compound	space group	system	functional	remark	result
LiIrSn₄	Fmmm, no. 69	Cu_Li, 1 out of 4	r2SCAN+SOC	-	electronic density of states near the Fermi level (within about 0.4 eV) 0.211 states/eV per atom
CsRbCaCl₄	I4mm, no. 107	(1 0 0)-oriented surface, thickness t = 5.3 Å	HSE	-	valence band maximum below the vacuum level 7.24 eV
Hf3Ti2W3C4	P3m1	neutral C interstitial, 48-atom cell	HSE	doubtful: the cells may differ in a second way, such as a distortion that only some of them made, so their differences needn't come from the stated change	electronic density of states near the Fermi level (within about 0.4 eV) 0.456 states/eV per atom
Co₃PdNi₆	P2₁/m, no. 11	(0 1 0)-oriented surface, thickness t = 7.0 Å	HISS	doubtful: it includes the strain energy of another functional's geometry	surface energy γ 1.06 J/m^2
CuBO₂	I4̄2d, no. 122	(1 1 0)-oriented surface, thickness t = 15.2 Å	HSE	-	conduction band minimum below the vacuum level 2.81 eV
InSn₂Br₅	Fmmm, no. 69	Pb_In, 1 out of 4	r2SCAN0	-	calculated energy of the lowest unoccupied state relative to the highest occupied state 0.000 eV; maximum local spin moment 0.073 μ_B
In2Al3GaAs4Sb2	P1	-	r²SCAN	-	atomic volume 26.6 Å³ per atom
P2Se3	C2/m	-	M05	-	calculated band gap 1.59 eV
Sn₂SiS₄	Cm, no. 8	-	r²SCAN	-	atomic volume 28.2 Å³ per atom
Ta₄Au	Fmmm, no. 69	(0 0 1)-oriented surface, thickness t = 11.3 Å	BEEF-vdW	doubtful: it includes the strain energy of another functional's geometry	surface energy γ 2.52 J/m^2
In₂Al₃GaP₄As₂	C2, no. 5	-	PET-OMAD-S (machine-learned potential)	-	E_f -0.37 eV atom⁻¹
ordered Zr₀.₇₅Ti₀.₂₅O₂	I4̄2m, no. 121	Ti_Zr[0] (8-fold site), supercell size: 24 atoms, reference: pure elements	SevenNet-0 (machine-learned potential)	-	energy of formation 2.02 eV